| formula | space group | case | theory | remark | result |
|---|---|---|---|---|---|
| Br/HfSi(210) (adatom, Si-terminated surface, b < c < a) | - | - | rev-vdW-DF2 | - | d_min(Br–Hf), adsorbate Br to surface Hf 2.53 Å |
| nitrogen substituting for oxygen in amorphous indium gallium zinc oxide (In:Ga:Zn = 2:2:1) | - | O site, original bond lengths 1.79 Å (Ga), 2.10 Å (In), 2.12 Å (In) | HSE06 (relaxed in HSE06) | a learned potential made the glass; not checked against measurements, and a related check on crystals missed; one site in one model | (+/0) donor level below the conduction band 1.72 eV; (0/-) acceptor level below the conduction band 0.55 eV; (+/-) transition level above the valence band 1.66 eV; (+/0) donor level above the valence band 1.07 eV; (0/-) acceptor level above the valence band 2.24 eV |
| amorphous Si₃N₄ with 4.3 NH₂ and 4.3 NH per 100 Å² of surface | - | reaction Mo(PhEt)2 → Mo(PhEt)* + PhEt (Mo(PhEt)2 = bis(ethylbenzene)molybdenum), 1.16 nm² supercell | optB88-vdW//r2SCAN+rVV10 | r2SCAN+rVV10 missed its lab check on barriers; a lower path may exist; crowded by its periodic images; from a constrained structure, not a true saddle; its edge-sharing tetrahedra may be unusually reactive; one patch of a glass that a learned potential made; the slab has a lower form | transition-state energy relative to the adsorbed state 1.74 eV |
| Mg-Ta co-doped wurtzite AlN with 16.7% Mg and 8.33% Ta on the cation sites | - | (0001) film, in-plane biaxial strain +2%, a single quasi-random Al₃₆Mg₈Ta₄N₄₈ configuration | r2SCAN+rVV10 | not checked against measurements | lattice constant a 3.243 Å; unit-cell edge c 4.937 Å |
| single layer of 2H-MoS₂ in vacuum with two adjacent sulfur atoms missing from the same plane | - | - | rev-vdW-DF2 | not checked against measurements | formation energy of the neutral defect relative to α-S 5.62 eV; neutral-state formation energy at the Mo-rich chemical potential limit 2.94 eV; neutral-state formation energy at the S-rich chemical potential limit 5.62 eV |
| gas-phase oxidative addition Ru(chd)(CO)2 + SiH4 → RuH(SiH3)(chd)(CO)2 | - | chd: 1,3-cyclohexadiene | ωB97X-D3(BJ) | the bond is only partly broken in the product | net atomic charge of Ru in the product from Hirshfeld population analysis 0.26 e |
| the Σ17 (530)[001] symmetric tilt grain boundary in C11b WSi2 | - | - | RPBE | not checked against measurements | grain boundary energy per unit area 1.563 J m⁻² |
| 4H-carborundum | P6₃mc, no. 186 | fluorine on the carbon site adjacent to a missing silicon atom, 4H polytype, charge +1, spin 1, on the hexagonal site of Si and the quasi-cubic site of C, about Cs symmetry, nucleus: C with 4 Si at 1.88 to 1.90 Å, 2.98 Å from the atom with the most spin, mean of 4 alike | HSE06 hybrid DFT | - | isotropic ¹³C hyperfine coupling constant 6.56 MHz; ¹³C anisotropic hyperfine parameter b (A∥ = a + 2b) 1.60 MHz; site spin magnetisation (Voronoi-cell integration) 0.029 electrons; net s-electron spin within the atom's projector augmented-wave sphere 0.002 electrons; PAW-sphere p spin population of the atom 0.016 electrons |
| amorphous Al2O3 with 7.2 OH per nm² | - | reaction MoCl5 → MoCl4* + Cl* at a full inhibitor layer of ethanethiol (bound by EtSH + OH* → C2H5S* + H2O; 4.5 per nm²), 1.11 nm² cell | rev-vdW-DF2//r2SCAN+rVV10 | not checked against measurements; a surface atom is drawn up, over an unknown barrier; one patch of a glass that a learned potential made; the slab has a lower form | adsorbed-product state energy with respect to the isolated reactants -0.24 eV |
| HNEt2 adsorbed on α-quartz SiO2(0001) with 9.7 geminal silanols per nm² | - | coverage 0.70 per nm², reacted: C4H12N (with H from the surface, unbound) | r2SCAN+rVV10 | this method missed its lab check; other products may be lower | reactive adsorption energy from the gas (negative if exothermic) -0.98 eV |
| the reaction RuO4* → RuO3* + O* on Ru(0001) precovered with 5.9 O per nm² | - | 1.02 nm² cell | rev-vdW-DF2 | this method missed its lab check on clean surfaces' barriers; no saddle was found on the path | apparent barrier along the proposed path, referenced to the gas-phase reactant -3.45 eV |
| copper interstitial in amorphous Al₃O₃N | - | cell average, taking the minimum-energy configuration from each cell | PBEsol on r2SCAN geometries | not checked against measurements; a learned potential made the glass; a charge between them is left out, as it didn't stay on the guest | (+/-) transition level above the valence band 2.69 eV |
| MnP-structured PtSi(010) with 1 O adatom/cell | - | surface cell area 134 Å² | r2SCAN meta-GGA | not checked against measurements | fraction of reflected electrons with conserved in-plane wavevector 0.52; fraction of electron reflection that is interband 0.42 |
| amorphous In-Ga-Zn oxide (In:Ga:Zn = 1:1:4) | - | O atom (neighbours Zn at 2.01 Å (which has 4 O), Zn at 2.02 Å (4 O), Zn at 2.05 Å (4 O), Zn at 2.07 Å (4 O); 1.93 Å from the defect) at an O vacancy (charge +2; the missing O was bonded to 4 Zn; nearest metals Zn at 2.0 Å, Zn at 2.1 Å, Zn at 2.2 Å, Zn at 2.8 Å and Zn at 3.3 Å), 1 eV broadening, energy scale calibrated to ZnO's measured peak | r2SCAN with half a core hole | such values missed their lab check; a learned potential made the glass | photon energy at which the O K-edge absorption cross section first reaches 0.25 Mb 531.27 eV; O K-edge absorption centroid position in the 528–548 eV window 538.67 eV; 1st peak energy in O K-XANES (of 3 peaks) 534.6 eV; O K-edge NEXAFS peak energy (2nd peak out of 3) 538.1 eV; hν at O K-edge XAS peak 3 of 3 541.9 eV |
| reaction SiH2N(CH3)2* → N(CH3)2* + SiH2* on Si/Ti-terminated C54-TiSi2(131) (axes a < b < c) | - | - | harmonic transition-state theory on RPBE//rev-vdW-DF2 | - | log10 of the forward rate constant in s⁻¹ at 200 °C 10.9; log10 of the forward rate constant in s⁻¹ at 300 °C 11.3; log10 of the forward rate constant in s⁻¹ at 400 °C 11.6; common logarithm of the rate constant of the back reaction in s⁻¹ per site, at 300 °C and unit coverages 8.5 |
| monoclinic zirconium oxide | P2₁/c, no. 14 | cerium on the zirconium site | r2SCAN meta-GGA | - | cerium Bader net charge at a total defect charge of +2 2.40 e; cerium Bader net charge at a total defect charge of 0 2.41 e; cerium Bader net charge at a total defect charge of -1 2.13 e |
| oxygen vacancy near the interface between nitrided SiO₂ and the polar faces of 4H-SiC | - | 5.5 Å into the amorphous SiO2 from interface 1, the Si face, (0001), of 4H-SiC against nitrided SiO2, at a site bonded to 2 Si, Fermi level at the VBM of 4H-SiC, against O2 molecules | HISS | one site in one model; not checked against measurements | defect formation energy E_f for q = 0 6.24 eV |
| aqueous [Ru(SO4)(H2O)5] | - | octahedral, singlet, ligand bound by 1 sulfuryl O; ligand, in any protonation state: sulfate | B3LYP-D4/C-PCM with 12 explicit outer waters | - | mean bond length from Ru to the ligand's sulfuryl O 2.115 Å; mean Ru–O(H2O) bond length 2.158 Å; total number of HBs donated to the outer solvating waters 8; number of solute–outer water hydrogen bonds with the solute as acceptor 8 |
| amorphous mixed oxide of indium, gallium and zinc in the atomic proportions 2:1:3 | - | O atom (bonded to 1 In, 1 Ga and 2 Zn; 3.01 Å from the defect) at an O vacancy (charge +2; the missing O was bonded to 2 In, 1 Ga and 1 Zn; nearest metals In at 2.4 Å, In at 2.5 Å, Zn at 2.6 Å, Ga at 2.8 Å and Zn at 2.9 Å) | r2SCAN meta-GGA | such values missed their lab check; a learned potential made the glass; the sign means little, as η is near 1 | ¹⁷O quadrupolar coupling constant C_Q -1.39 MHz; electric-field-gradient (EFG) asymmetry η 0.91 |
| molecular O₂ trapped interstitially in an amorphous In/Ga/Zn oxide, In:Ga:Zn = 3:1:1 | - | - | HSE06 hybrid DFT | a learned potential made the glass; not checked against measurements, and a related check on crystals missed | standard deviation over sites beside voids of the effective correlation energy U 0.33 eV |
| In-As bond breaking by HF(aq) in InAs modeled as an InCl₂(H₂O)-AsH₂ cluster | - | extra explicit waters: 3, etchant: 1 M, path: new group binds to the metal first | ωB97M-V/SMD//B3LYP-D4 | this method missed its lab check; the vibrations don't confirm a saddle; includes the metal's uptake of water; the metal may hold too few waters | third-step (In–As bond scission) transition-state electronic energy relative to the reactants at infinite separation -19.0 kJ mol⁻¹ |
| aqueous [NbF7]²⁻ | - | capped trigonal prismatic, singlet | B3LYP-D4/C-PCM with no outer waters | - | highest normal-mode frequency (harmonic) 596 cm⁻¹ |
| two-atom system of uncharged B and Zn in free space | - | state: lowest found, ratio: interaction energy / unscreened nuclear repulsion energy | scalar-relativistic r2SCAN | not checked against measurements | screening function at an interatomic distance of 1.4 Å 0.00244; screening function at an interatomic distance of 1.5 Å 0.00145; screening function at an interatomic distance of 1.6 Å 0.000789; screening function at an interatomic distance of 1.8 Å -0.000163; screening function at an interatomic distance of 2 Å -0.000600 |
| gallium mononitride | - | magnesium on the gallium site, charge state 0, total spin 1/2, approximate point group C1 | HSE06 hybrid DFT | may not be the lowest state of this charge; the cell is far too small for this state | combined contribution of all gallium atoms to the net spin magnetisation -0.08 electrons; combined contribution of all magnesium atoms to the net spin magnetisation 0.00 electrons; combined contribution of all nitrogen atoms to the net spin magnetisation 1.08 electrons |